Calculated properties

crystal & space group & theory & C44 [GPa] & Voigt-Reuss-Hill Poisson ratio ν$_{VRH}$ & estimated Vickers hardness (empirical correlation) [GPa] & aggregate compressional wave velocity V$_{P}$ [km s⁻¹] & transverse acoustic velocity v$_{T}$ in polycrystalline form [km s⁻¹] & Debye temperature from elastic constants [K] \\
\hline
Si$_{3}$GeSn$_{2}$ & P3m1, trigonal & GFN1-xTB (tight binding) & 20.83 & 0.337 & 3.671 & 4.833 & 2.394 & 271.0 \\